Computed values

r2SCAN+rVV10 predicts that a lone phosphorus adatom on a hexagonal BN monolayer (remark: functionals disagree on its spin) has a minimum adatom–B distance in the ground-state adsorption geometry of 3.47 angstrom, a height above the topmost atom of the clean surface at the most stable adsorption site of 3.36 angstrom, a net Bader charge at the lowest-energy adsorption site of 0.01 e and a magnitude of the Hirshfeld atomic spin population N↑ − N↓ of the adatom at the minimum-energy site of 2.88 μ_B.